Calculated properties

We ran HSE06 on r2SCAN geometries on 4H-SiC (P63mc) doped with indium to 1.0×10²¹ cm⁻³ (2.08% of the silicon sites) (r2SCAN cell dimensions of the dopant-free crystal, periodic neutral dopants, h site 4-fold coordinated by C, local point group 3m, spin-orbit effects excluded) (remark: not checked against measurements; another form is close in energy, and other methods may prefer it; its carriers are neither clearly free nor bound; the valence band edge is ill-defined) and found that its shift on doping of the lowest level into which the valence band edge splits (minority spin) is -0.305 eV, its spectral weight of the lowest level into which the valence band edge splits (minority spin) is 29 %, its shift on doping of the second-lowest level into which the valence band edge splits (minority spin) is 0.266 eV and its spectral weight of the second-lowest level into which the valence band edge splits (minority spin) is 67 %. When 4H-SiC (P63mc) doped with gallium to 1.3×10²¹ cm⁻³ (2.78% of the silicon sites) (r2SCAN cell dimensions of the dopant-free crystal, periodic neutral dopants, h site 4-fold coordinated by C, local point group 3m, spin-orbit effects excluded) is calculated with HSE06 on r2SCAN geometries (remark: not checked against measurements; another form is close in energy, and other methods may prefer it), the shift on doping of the lowest level into which the valence band edge splits is -0.360 eV, the spectral weight of the lowest level into which the valence band edge splits is 19 %, the shift on doping of the second-lowest level into which the valence band edge splits is 0.239 eV and the spectral weight of the second-lowest level into which the valence band edge splits is 79 %. We ran HSE06 on r2SCAN geometries on hexagonal ZnO (P63mc) with Sc substituting for 6.25% of the Zn atoms (2.6×10²¹ cm⁻³) (periodic neutral impurities, r2SCAN lattice of the undoped host, spin-orbit coupling neglected) (remark: not checked against measurements) and found that its shift on doping of the lowest level into which the valence band edge splits is -0.622 eV, its spectral weight of the lowest level into which the valence band edge splits is 8 %, its shift on doping of the second-lowest level into which the valence band edge splits is -0.033 eV and its spectral weight of the second-lowest level into which the valence band edge splits is 76 %. We ran r2SCAN meta-GGA on InP (F-43m) with Ge on 3.7% of the P sites (7.3×10²⁰ cm⁻³) (periodic array of neutral dopants, at the undoped r2SCAN+rVV10 lattice, no spin-orbit coupling) (remark: not checked against measurements) and found that its shift on doping of the lowest level into which the valence band edge splits is -0.341 eV, its spectral weight of the lowest level into which the valence band edge splits is 25 %, its shift on doping of the second-lowest level into which the valence band edge splits is 0.238 eV and its spectral weight of the second-lowest level into which the valence band edge splits is 74 %. When SiC (polytype 3C, space group F-43m, dopant Al, Si-site dopant occupancy 3.7%, concentration 1.8×10²¹ cm⁻³) (periodic neutral impurities, r2SCAN lattice of the undoped host, spin-orbit coupling neglected) is calculated with TASK on r2SCAN geometries (remark: not checked against measurements), the shift on doping of the lowest level into which the valence band edge splits is -0.474 eV, the spectral weight of the lowest level into which the valence band edge splits is 11 %, the shift on doping of the second-lowest level into which the valence band edge splits is 0.129 eV and the spectral weight of the second-lowest level into which the valence band edge splits is 88 %. When SiC (polytype 3C, space group F-43m, dopant Sn, C-site dopant occupancy 3.12%, concentration 1.5×10²¹ cm⁻³) (periodic neutral impurities, r2SCAN lattice of the undoped host, spin-orbit coupling neglected) is calculated with r2SCAN meta-GGA (remark: not checked against measurements; the valence band edge is ill-defined), the shift on doping of the lowest level into which the valence band edge splits is -0.330 eV, the spectral weight of the lowest level into which the valence band edge splits is 70 %, the shift on doping of the second-lowest level into which the valence band edge splits is 1.028 eV and the spectral weight of the second-lowest level into which the valence band edge splits is 26 %. When 4H-SiC (P63mc) with Al on 6.25% of the C sites (3.0×10²¹ cm⁻³) (periodic array of neutral dopants, site beside 4 Si (hexagonal), at the undoped r2SCAN lattice, site symmetry 3m, no spin-orbit coupling) is calculated with HSE06 on r2SCAN geometries (remark: not checked against measurements; another form is close in energy, and other methods may prefer it), the shift on doping of the lowest level into which the valence band edge splits (majority spin) is -0.294 eV, the spectral weight of the lowest level into which the valence band edge splits (majority spin) is 69 %, the shift on doping of the second-lowest level into which the valence band edge splits (majority spin) is 2.493 eV and the spectral weight of the second-lowest level into which the valence band edge splits (majority spin) is 16 %. We ran LAK on r2SCAN+rVV10 geometries on 2H-WS2 (P63/mmc) with N on 6.25% of the S sites (2.3×10²¹ cm⁻³) (bulk layered crystal, periodic array of neutral dopants, at the undoped r2SCAN+rVV10 lattice, no spin-orbit coupling) (remark: not checked against measurements; its carriers are neither clearly free nor bound; the valence band edge is ill-defined) and found that its shift on doping of the lowest level into which the valence band edge splits is -0.554 eV, its spectral weight of the lowest level into which the valence band edge splits is 39 %, its shift on doping of the second-lowest level into which the valence band edge splits is 0.792 eV and its spectral weight of the second-lowest level into which the valence band edge splits is 53 %. We ran TASK on r2SCAN geometries on 3C-SiC (F-43m) with Bi on 0.926% of the C sites (4.5×10²⁰ cm⁻³) (periodic array of neutral dopants, at the undoped r2SCAN lattice, no spin-orbit coupling) (remark: not checked against measurements; the valence band edge is ill-defined) and found that its shift on doping of the lowest level into which the valence band edge splits is -0.120 eV, its spectral weight of the lowest level into which the valence band edge splits is 65 %, its shift on doping of the second-lowest level into which the valence band edge splits is 0.320 eV and its spectral weight of the second-lowest level into which the valence band edge splits is 31 %. We ran HSE06 on r2SCAN geometries on hexagonal GaN (P63mc) with Se substituting for 6.25% of the N atoms (2.7×10²¹ cm⁻³) (periodic neutral impurities, r2SCAN lattice of the undoped host, spin-orbit coupling neglected) (remark: not checked against measurements; its carriers are neither clearly free nor bound) and found that its shift on doping of the lowest level into which the valence band edge splits is -0.367 eV, its spectral weight of the lowest level into which the valence band edge splits is 40 %, its shift on doping of the second-lowest level into which the valence band edge splits is 0.319 eV and its spectral weight of the second-lowest level into which the valence band edge splits is 54 %. We ran TASK on r2SCAN geometries on SiGe (F-43m) with a substitutional thallium concentration of 1.5×10²¹ cm⁻³ (6.25% of the germanium sublattice) (ordered-alloy model without spin-orbit coupling, periodic arrangement of neutral dopant atoms, undoped bulk r2SCAN cell dimensions) (remark: not checked against measurements) and found that its shift on doping of the lowest level into which the valence band edge splits is -1.042 eV, its spectral weight of the lowest level into which the valence band edge splits is 12 %, its shift on doping of the second-lowest level into which the valence band edge splits is 0.338 eV and its spectral weight of the second-lowest level into which the valence band edge splits is 85 %. We ran LAK on r2SCAN geometries on Al-substituted In2O3 (Ia-3, 3.12% of In atoms replaced, dopant density 9.5×10²⁰ cm⁻³) (charge-neutral periodic doping, site bonded to 6 oxygen atoms, cell fixed to the undoped r2SCAN lattice, dopant site symmetry -3, no spin-orbit interaction) (remark: not checked against measurements; another form is close in energy, and other methods may prefer it) and found that its shift on doping of the lowest level into which the valence band edge splits is -0.213 eV, its spectral weight of the lowest level into which the valence band edge splits is 8 %, its shift on doping of the second-lowest level into which the valence band edge splits is 0.037 eV and its spectral weight of the second-lowest level into which the valence band edge splits is 87 %. We ran TASK on r2SCAN geometries on crystalline germanium (Fd-3m) doped to 1.4×10²¹ cm⁻³ with substitutional thallium (3.12 atomic percent) (non-SOC calculation, ordered array of neutral impurities, host at its undoped r2SCAN lattice constants, conduction band edge defined at L) (remark: not checked against measurements) and found that its shift on doping of the lowest level into which the valence band edge splits is -1.110 eV, its spectral weight of the lowest level into which the valence band edge splits is 9 %, its shift on doping of the second-lowest level into which the valence band edge splits is 0.295 eV and its spectral weight of the second-lowest level into which the valence band edge splits is 88 %. When SiC (polytype 3C, space group F-43m, dopant N, Si-site dopant occupancy 3.7%, concentration 1.8×10²¹ cm⁻³) (periodic dopant array, charge state q = 0, cell fixed to the undoped r2SCAN lattice, local symmetry 3m, no SOC) is calculated with r2SCAN meta-GGA (remark: not checked against measurements; the valence band edge is ill-defined), the shift on doping of the lowest level into which the valence band edge splits (majority spin) is -0.027 eV, the spectral weight of the lowest level into which the valence band edge splits (majority spin) is 64 %, the shift on doping of the second-lowest level into which the valence band edge splits (majority spin) is 0.190 eV, the spectral weight of the second-lowest level into which the valence band edge splits (majority spin) is 18 %, the shift on doping of the third-lowest level into which the valence band edge splits (majority spin) is 0.599 eV and the spectral weight of the third-lowest level into which the valence band edge splits (majority spin) is 9 %. We ran LAK on r2SCAN geometries on S-substituted InGaZnO4 (R3m, 6.25% of the O sublattice, 3.1×10²¹ cm⁻³) (crystal with Ga and Zn in separate layers, periodic array of neutral dopants, site beside 1 Ga and 3 Zn, at the undoped r2SCAN lattice, site symmetry 3m, no spin-orbit coupling) (remark: not checked against measurements; another form is close in energy, and other methods may prefer it) and found that its shift on doping of the lowest level into which the valence band edge splits is -0.509 eV, its spectral weight of the lowest level into which the valence band edge splits is 14 %, its shift on doping of the second-lowest level into which the valence band edge splits is 0.347 eV and its spectral weight of the second-lowest level into which the valence band edge splits is 64 %. When 4H-SiC (P63mc) with In on 6.25% of the Si sites (3.0×10²¹ cm⁻³) (periodic array of neutral dopants, site beside 4 C (hexagonal), at the undoped r2SCAN lattice, site symmetry 3m, no spin-orbit coupling) is calculated with r2SCAN meta-GGA (remark: not checked against measurements; another form is close in energy, and other methods may prefer it; its carriers are neither clearly free nor bound; the valence band edge is ill-defined), the shift on doping of the lowest level into which the valence band edge splits (majority spin) is -0.306 eV, the spectral weight of the lowest level into which the valence band edge splits (majority spin) is 49 %, the shift on doping of the second-lowest level into which the valence band edge splits (majority spin) is 0.398 eV and the spectral weight of the second-lowest level into which the valence band edge splits (majority spin) is 43 %. We ran TASK on r2SCAN geometries on 4H-SiC (P63mc) doped with boron to 3.0×10²¹ cm⁻³ (6.25% of the silicon sites) (r2SCAN cell dimensions of the dopant-free crystal, periodic neutral dopants, h site 4-fold coordinated by C, local point group 3m, spin-orbit effects excluded) (remark: not checked against measurements; another form is close in energy, and other methods may prefer it) and found that its shift on doping of the lowest level into which the valence band edge splits is -0.407 eV, its spectral weight of the lowest level into which the valence band edge splits is 12 %, its shift on doping of the second-lowest level into which the valence band edge splits is 0.341 eV and its spectral weight of the second-lowest level into which the valence band edge splits is 86 %. When In2O3 (space group Ia-3) with 6.25% of the In atoms replaced by Y (1.9×10²¹ cm⁻³) (charge-neutral periodic doping, site bonded to 6 oxygen atoms, cell fixed to the undoped r2SCAN lattice, dopant site symmetry 2, no spin-orbit interaction) is calculated with r2SCAN meta-GGA (remark: not checked against measurements; another form is close in energy, and other methods may prefer it), the shift on doping of the lowest level into which the valence band edge splits is -0.104 eV, the spectral weight of the lowest level into which the valence band edge splits is 17 %, the shift on doping of the second-lowest level into which the valence band edge splits is -0.014 eV and the spectral weight of the second-lowest level into which the valence band edge splits is 76 %. We ran TASK on r2SCAN geometries on 7.6×10²⁰ cm⁻³ Al-doped SiC (polytype 3C, F-43m, Si-site dopant fraction 1.56%) (periodic neutral impurities, r2SCAN lattice of the undoped host, spin-orbit coupling neglected) (remark: not checked against measurements) and found that its shift on doping of the lowest level into which the valence band edge splits is -0.371 eV, its spectral weight of the lowest level into which the valence band edge splits is 9 %, its shift on doping of the second-lowest level into which the valence band edge splits is 0.069 eV and its spectral weight of the second-lowest level into which the valence band edge splits is 91 %. We ran r2SCAN meta-GGA on In2O3 (Ia-3) with Nb on 3.12% of the In sites (9.5×10²⁰ cm⁻³) (periodic array of neutral dopants, site beside 6 O, at the undoped r2SCAN lattice, site symmetry 2, no spin-orbit coupling) (remark: not checked against measurements; another form is close in energy, and other methods may prefer it) and found that its shift on doping of the lowest level into which the valence band edge splits is -0.299 eV, its spectral weight of the lowest level into which the valence band edge splits is 8 %, its shift on doping of the second-lowest level into which the valence band edge splits is -0.060 eV and its spectral weight of the second-lowest level into which the valence band edge splits is 82 %. We ran LAK on r2SCAN geometries on 7.6×10²⁰ cm⁻³ In-doped SiC (polytype 3C, F-43m, Si-site dopant fraction 1.56%) (periodic neutral impurities, r2SCAN lattice of the undoped host, spin-orbit coupling neglected) (remark: not checked against measurements; its carriers are neither clearly free nor bound; the valence band edge is ill-defined) and found that its shift on doping of the lowest level into which the valence band edge splits (minority spin) is -0.158 eV, its spectral weight of the lowest level into which the valence band edge splits (minority spin) is 58 %, its shift on doping of the second-lowest level into which the valence band edge splits (minority spin) is 0.298 eV and its spectral weight of the second-lowest level into which the valence band edge splits (minority spin) is 40 %. We ran TASK on r2SCAN geometries on 3C-SiC (F-43m) with N on 1.56% of the Si sites (7.6×10²⁰ cm⁻³) (periodic array of neutral dopants, at the undoped r2SCAN lattice, site symmetry 3m, no spin-orbit coupling) (remark: not checked against measurements) and found that its shift on doping of the lowest level into which the valence band edge splits (minority spin) is -0.208 eV, its spectral weight of the lowest level into which the valence band edge splits (minority spin) is 18 %, its shift on doping of the second-lowest level into which the valence band edge splits (minority spin) is 0.004 eV, its spectral weight of the second-lowest level into which the valence band edge splits (minority spin) is 65 %, its shift on doping of the third-lowest level into which the valence band edge splits (minority spin) is 0.573 eV and its spectral weight of the third-lowest level into which the valence band edge splits (minority spin) is 14 %. We ran LAK on r2SCAN geometries on InP (F-43m) with Bi on 6.25% of the P sites (1.2×10²¹ cm⁻³) (periodic array of neutral dopants, at the undoped r2SCAN+rVV10 lattice, no spin-orbit coupling) (remark: not checked against measurements) and found that its shift on doping of the lowest level into which the valence band edge splits is -0.597 eV, its spectral weight of the lowest level into which the valence band edge splits is 17 %, its shift on doping of the second-lowest level into which the valence band edge splits is 0.237 eV and its spectral weight of the second-lowest level into which the valence band edge splits is 81 %. We ran LAK on r2SCAN geometries on SiC (polytype 3C, space group F-43m, dopant N, Si-site dopant occupancy 6.25%, concentration 3.0×10²¹ cm⁻³) (periodic dopant array, charge state q = 0, cell fixed to the undoped r2SCAN lattice, local symmetry 3m, no SOC) (remark: not checked against measurements; the valence band edge is ill-defined) and found that its shift on doping of the lowest level into which the valence band edge splits (minority spin) is -0.948 eV, its spectral weight of the lowest level into which the valence band edge splits (minority spin) is 8 %, its shift on doping of the second-lowest level into which the valence band edge splits (minority spin) is -0.016 eV, its spectral weight of the second-lowest level into which the valence band edge splits (minority spin) is 62 %, its shift on doping of the third-lowest level into which the valence band edge splits (minority spin) is 0.811 eV and its spectral weight of the third-lowest level into which the valence band edge splits (minority spin) is 22 %.